Simulation summary

elementary step AlH3I* + * → AlH2I* + H* on Al3Ti(110) with Al termination | r2SCAN+rVV10//rev-vdW-DF2 (remark: the same calculation in rev-vdW-DF2 missed its lab check) | activation energy from the adsorbed reactant 0.14 eV
amorphous form of InGaZnO4, O atom (bonded to 1 In, 1 Ga and 2 Zn; 3.72 Å from the defect) at interstitial H (charge -1; as a hydroxyl; nearest metals Zn at 2.3 Å, Ga at 2.4 Å, Zn at 2.6 Å, Ga at 2.7 Å and Zn at 2.7 Å) | LAK on r2SCAN geometries (remark: such values missed their lab check; a learned potential made the glass; the structure isn't a minimum in HSE06; it may ionize in a larger cell; metals trap two of the electrons, and in HSE06 such forms are almost never as stable as charge +1; includes a lasting rearrangement of the glass) | ¹⁷O quadrupole coupling C_Q (eQV_zz/h) 1.86 MHz
the reaction HCN* → CH* + N* on Ru(0001) precovered with 7.9 F per nm², 1.02 nm² cell | RPBE//rev-vdW-DF2 (remark: not checked against measurements) | ΔE_rxn (species adsorbed separately) -1.27 eV
surface reaction Mo(NH2)Br(ads) → Mo(NH2)(ads) + Br(ads) on the Mo/N-terminated (001) plane of β-Mo2N | harmonic transition-state theory on r2SCAN+rVV10//rev-vdW-DF2 (remark: the same calculation in rev-vdW-DF2 missed its lab check on barriers; the program warned about an electronic state) | log10(k1/s⁻¹), forward step, T = 200 °C 7.6 | log10(k1/s⁻¹), forward step, T = 300 °C 8.5 | log10(k1/s⁻¹), forward step, T = 400 °C 9.2